Simulation summary

HSE06 gives In substituting for Mg (10-fold site) in Mg4PtSn in R-3m (6.25% In) (remark: doubtful: the k-mesh, or the interpolation on it, may be too coarse) a density of states within about 0.4 eV of the Fermi energy of 0.303 states/eV per atom.

SCAN+rVV10 predicts that the (110) NbTiV surface in P4/nmm (6.7 Å film) has an E_vac − EF of 4.69 eV.

PBEsol gives Mo₃Sb in Pm3̄n a formation energy from the elements of 0.05 eV/atom.

HSE06 gives a neutral Ar interstitial in KNaTeBr6 in P312 (27-atom cell) a calculated largest energy gap near the Fermi level of 3.149 eV and a calculated energy gap between occupied and unoccupied states of 3.149 eV.

HSE06 predicts that the (100) CGe₂Si₂ surface in Imm2 (5.4 Å film) (remark: doubtful: the cells may differ in a second way, such as a distortion that only some of them made, so their differences needn't come from the stated change) has an E_vac − EF of 4.78 eV.

WC gives a neutral magnesium-site vacancy (site 3 of 3) in Mg₃S₂Se in Cc (48-atom cell, from the pure elements) (remark: doubtful: it includes the strain energy of another functional's geometry) an E_form of 5.84 eV.

PBEsol predicts that a neutral germanium-on-nickel antisite defect (next to 4 Ge and 8 Ni) in FeGeNi₆ in P4/mmm (32-atom cell, from the pure elements) has an E_form of 0.65 eV.

HISS+SOC predicts that the (110) surface of chalcopyrite GaAlAs2 in I-42d (6.0 Å film) has an electron affinity of 4.76 eV.

r2SCAN gives the (112̄0) AlN₂Ta surface in P3m1 (6.2 Å film) an electron affinity of 3.10 eV.

sX-LDA predicts that the (11-20) surface of CsKNa2Te2 in P-3m1 (10.7 Å film) has an ionization potential (IP) of 4.33 eV.

r²SCAN+rVV10 predicts that a sheet of MoVSe2Te2 in Pm (3 layers) has an average nearest-neighbor distance ⟨dNN⟩ of 2.569 Å, a geometric thickness (center to center of the outermost atoms) of 16.99 Å and a mean spacing of neighbouring layers of 6.791 Å.

PBEsol gives a (100) slab of GeS₃Sc₄ (about 8 Å thick, with Ce for the outermost Sc) an E_vac − EF of 3.19 eV.

r2SCAN predicts that La substituting for Ti (14-fold site) in Ti in P6/mmm (11.1% La) has a unit-cell edge length a of 4.723 Å, a c-axis length of 2.905 Å, a doped-site bond distance d_avg, averaged over the 14 nearest neighbours of 3.103 Å and a per-atom volume change ΔV/V0 of 9.961 %.

PBEsol gives AgAl₃Mn₂ in P4/mmm a density of states within about 0.4 eV of the Fermi energy of 0.499 states/eV per atom, a spin polarization P close to the Fermi level of -32.38 % and a largest on-site spin moment of 2.143 Bohr magnetons.

PBEsol gives a neutral titanium-site vacancy in Al₂Nb₂Ti in P4/mbm (30-atom cell) a density of states within about 0.4 eV of the Fermi energy of 0.827 states/eV per atom.

rVV10 predicts that a neutral O interstitial in Hf4ZrSe6Te4 in P3m1 (45-atom cell, from the pure elements) has an E_form of -2.42 eV.

r²SCAN+rVV10 predicts that the (110) surface of rock-salt SnAs in Fm-3m (8.1 Å film) has an E_vac − EF of 4.98 eV.

PBEsol predicts that Cr₂P₄RhRu in Pm (remark: not the ground state) has a mean atomic volume of 12.6 Å³/atom.

PBEsol gives the (10-10) surface of CaPd4Ga2Al in R-3m (3.7 Å film) (remark: doubtful) a density of states within about 0.2 eV of the Fermi energy of 0.389 states/eV per atom.

HSE06 predicts that a germanium-on-gallium substitution in AlCuGa₂Sr in I4̄m2 (1 in 10) has a density of states within about 0.4 eV of the Fermi energy of 0.279 states/eV per atom.

PBEsol gives the (100) CaNO₂Ta surface in I4/mcm (10.9 Å film) a surface energy of 1.24 J m⁻².

vdW-DF-cx predicts that substitutional beryllium (6-fold site) in alpha-B (2.08% Be) (remark: doubtful: the moment doesn't fit the electron count, so bands are partly filled on this k-mesh) has a total spin magnetic moment of the cell of 0.847 Bohr magnetons and a largest on-site spin moment of 0.217 Bohr magnetons.

PET-OMat-S (machine-learned potential) predicts that N₆ScY₂Zr₃ in C2/m has a mean atomic volume of 12.8 Å³/atom.

r2SCAN gives the (11-20) surface of LiSn3BiTe5 in R3m (4.4 Å film) an ionization potential (IP) of 4.87 eV.